Si: the Si(001) surface with 6 O added, structure f8ee33 by PBEsol -> energy change from the start -0.73 eV